Computed values

HSE06 gives tolovkite (IrSSb) in No. 198 a calculated electronic band gap of 2.21 eV.
HSE06 gives Cd4S3Se in Cm a calculated electronic band gap of 1.93 eV.
HSE06 predicts that the (001) surface of CmAs in Fm-3m (8.7 Å film) has a calculated electronic band gap of 0.00 eV.
GGA-PBEsol gives the (100) surface of CsI<sub>3</sub>Yb in No. 62 (film 8.6 angstroms in thickness) a calculated electronic band gap of 0.94 eV.